DFT results

Calculations on LuPd2Ge in Pnma (r2SCAN-relaxed structure, c < b < a) with r²SCAN + SOC + Boltzmann transport with a constant relaxation time (remark: the same calculation in r2SCAN missed its lab check on Hall coefficients for a constant mean free path) yield an ordinary low-field Hall coefficient R_H for B ∥ a at 295 K (negative for electrons) of -10.9 ×10⁻¹⁰ m³/C, a weak-field ordinary Hall coefficient at 295 K with the magnetic field along the b axis of -5.05 ×10⁻¹⁰ m³/C, a 295 K low-field ordinary Hall coefficient (B along c, electrons negative, holes positive) of -7.53 ×10⁻¹⁰ m³/C and an ordinary Hall coefficient R_0 in the weak-field limit at 295 K, averaged over directions (negative for electron-like carriers) of -7.84 ×10⁻¹⁰ m³/C.